Calculated properties

Within r2SCAN, ordered Hf$_{0.75}$Zr$_{0.25}$O$_{2}$ [Pmmm] is found to have a computed band gap of 4.01 eV.

CMo$_{4}$N$_{3}$Zr$_{8}$ [P-3m1] was studied in PBEsol, where its volume equals 15.6 Å³/atom.

GaIn$_{2}$PSb$_{2}$ [P3m1] was studied in PBE, where its formation energy equals -0.15 eV/atom.

ordered In$_{0.6}$Ga$_{0.4}$P$_{0.4}$As$_{0.6}$ [R3m] (+0.5% biaxial strain in the (0001) plane) was studied in WC, where its energy relative to the unstrained cell equals 0.468 meV/atom and its mean in-plane stress, positive in tension equals 0.610 GPa.

2H-tungsten ditelluride was studied in rev-vdW-DF2, where its formation energy equals -0.05 eV/atom. In experiments on WTe2 (Pmn21), the formation enthalpy is -38 kJ/mol (single crystal, 298.15 K, fluorine combustion calorimetry).

Within PBEsol+D3, ordered HgS$_{0.5}$Se$_{0.5}$ [P-4m2] is found to have a lowest optical phonon at the zone centre (negative if imaginary) of 19.59 cm⁻¹.

AlN$_{3}$Sc$_{2}$ [Immm] (-0.5% biaxial strain in the (001) plane) was studied in optB88-vdW, where its mean electron effective mass equals 0.33 m_e.

Within WC, ordered Nb$_{0.5}$Ta$_{0.5}$VSi$_{2}$ [Pmmm] (at 16 GPa) is found to have a volume of 13.2 Å³/atom.